r2SCAN run on amorphous In-Zn oxide (In:Zn = 5:1), In atom (bonded to 4 O; 2.97 Å from the defect) at an O vacancy (charge +2; the missing O was bonded to 3 In; nearest metals In at 1.9 Å, In at 2.1 Å, In at 3.0 Å, In at 3.6 Å and In at 3.7 Å) (remark: not checked against measurements; a learned potential made the glass; includes a lasting rearrangement of the glass; without the cell's charged background, about 0.2 eV higher per unit of positive charge; with the core hole its sign may differ) finished: initial-state In 1s binding-energy shift (relative to its element's mean in the defect-free film) = -0.17 eV, initial-state In 1s binding-energy shift (relative to the same atom without the defect) = -0.02 eV
HSE06 ΔSCF run on a-HfO2/a-SiO2 stack, Hf atom (bonded to 2 H at 1.88 to 1.92 Å and 5 O at 2.01 to 2.33 Å; bonded to the added H; 1.4 Å into the amorphous HfO2 from the interface) at an O vacancy with added 2 H (charge -2; 1.1 Å into the amorphous HfO2 from the interface) in a stack (remark: atoms' shifts narrowly missed their lab check; one small model of the interface; the frozen core made Hf's shifts 21% too large in test molecules) finished: core-level Hf 4f binding-energy shift (relative to the same atom without the defect) = -1.54 eV
r2SCAN+rVV10//rev-vdW-DF2 run on the reaction Al(CH3CH(CH2)CH3)(EtCp)* → Al(CH3CH(CH2)CH3)* + (EtCp)* on Al/Ru-terminated RuAl(110) (remark: the same calculation in rev-vdW-DF2 missed its lab check; an adsorbate's ring lies on the surface, and has nearly left its metal; the slab's lower magnetic state isn't used) finished: activation barrier from the adsorbed reactant = 0.15 eV
rev-vdW-DF2 run on Al(CH3CH(CH2)CH3)3* -> Al(CH3CH(CH2)CH3)2* + CH3CH(CH2)CH3* on Al/Ni-terminated NiAl(110) with 1.8×10¹⁴ CH2CHCH2 cm⁻² preadsorbed, simulation cell of 1.64 nm² in the surface plane (remark: the barrier may be too high, as the path starts above the reactants' lowest state; the saddle has no imaginary mode on a rigid slab; the layer rearranges into a higher form than its reference, and a lower one may exist) finished: Al-C distance in the transition state (breaking bond) = 2.96 Å, net Bader charge on the adsorbate in the transition state = 0.15 e, zero-point correction to the forward barrier = 0.01 eV
r2SCAN run on WC (P-6m2), structure type WC, tensile axis ∥ [0001], other σij = 0 (remark: not checked against measurements; approximate; only a few wavevectors were tested) finished: true stress at the first instability (by a soft phonon) = 83.8 GPa, engineering tensile strain at the first instability = 12.5 %
r2SCAN+rVV10 run on isolated Ge adatom on TiN(111) with O adsorbed at full coverage on the would-be N sites of the next layer (remark: this method missed its lab check on barriers; an idealized termination) finished: hopping diffusion barrier in the easiest direction = 0.279 eV
HSE06 run on α-Al2O3, hafnium–carbon complex (Hf_Al–C_Al), charge +1, spin 1/2, about C3 symmetry, nucleus: Al with 6 O at 1.77 to 2.21 Å, 3.0 Å from the atom with the most spin, mean of 3 alike (remark: this charge is never the stable one; the sign means little, as η is near 1) finished: quadrupole coupling eQVzz/h of ²⁷Al = -7.17 MHz, field-gradient asymmetry η = 0.96
ωB97M-V/SMD//B3LYP-D4 with 12 explicit outer waters run on ligand substitution [VO(H2O)5]²⁺ + H3SiO4⁻ ⇄ [VO(H3SiO4)(H2O)4]⁺ + H2O in aqueous medium, ligand, in any protonation state: silicate (remark: this method missed its lab check; the method's mean absolute error on like measurements is 2.5 log units; a structure keeps a stray imaginary mode) finished: log10 of the binding constant at 25 °C = 9.6, standard Gibbs energy of reaction at 25 °C = -54.6 kJ/mol